Computed values

With r²SCAN+rVV10, we obtain for the etch step (*Si)2(*SiH)SiH + HCl(g) → (*Si)2SiHCl + *SiH2 (HCl breaking the Si-Si dimer bond; doped with As; As in place of a subsurface Si, two bonds from the site) on hydrogen-passivated Si(100)-2×1 surface with one hydrogen atom on each dimer atom (1.18 nm² supercell) (remark: a state is metallic, and so sensitive to the k-mesh; for very heavy doping, and the dopant's effect is uncertain by about 0.1 eV) a change in the cell's outward dipole (with the products adsorbed, from the surface before the step) of -0.11 e Å.